Calculated properties

cubic AuCu₄Sn (F4̄3m) by HSE06 => average DOS within approximately ±0.2 eV of the Fermi level 0.312 states/eV per atom
tetragonal MgRh₂NiC (P4/mmm) by HISS => average DOS within approximately ±0.2 eV of the Fermi level 0.073 states/eV per atom, Voigt–Reuss–Hill shear modulus 107.4 GPa, Young's modulus E in the Hill approximation 278.0 GPa, second-order elastic constant C11 420.9 GPa, second-order elastic constant C12 168.4 GPa, second-order elastic constant C13 127.9 GPa
trigonal NiCu₂ (P3̄m1), +1.5% uniaxial deformation along [112̄0] by r2SCAN => average DOS within approximately ±0.2 eV of the Fermi level 0.571 states/eV per atom, Fermi velocity averaged over the Fermi surface 4.962 10⁵ m/s, E(ε) − E(0) 1.660 meV/atom, σ (uniaxial, tension positive) 2.958 GPa
tetragonal Nb₇Cu (P4/mmm), fixed Nb₇Au cell by PBEsol (remark: doubtful: the average over energy may be far from the value at the Fermi level itself, and can even change the other way) => average DOS within approximately ±0.2 eV of the Fermi level 1.016 states/eV per atom
cubic HfPd₂In (Fm3̄m) by PBEsol => average DOS within approximately ±0.2 eV of the Fermi level 0.580 states/eV per atom, Fermi velocity averaged over the Fermi surface 4.611 10⁵ m/s
hexagonal ScZrAg₄Ga₂ (P6̄m2), fixed ScZrPd₄Ga₂ cell by PBEsol => average DOS within approximately ±0.2 eV of the Fermi level 0.466 states/eV per atom
BaPtInSn2 (Imm2) by PBEsol => average DOS within approximately ±0.2 eV of the Fermi level 0.402 states/eV per atom, Voigt–Reuss–Hill shear modulus 27.23 GPa, Young's modulus E in the Hill approximation 71.96 GPa, Voigt-Reuss-Hill Poisson ratio ν_VRH 0.321, speed of sound (longitudinal, polycrystalline) 3.460 km/s, polycrystalline shear wave velocity 1.776 km/s
Ti5Ga (Cmmm), +3% uniaxial strain along [001] by HISS => average DOS within approximately ±0.2 eV of the Fermi level 0.867 states/eV per atom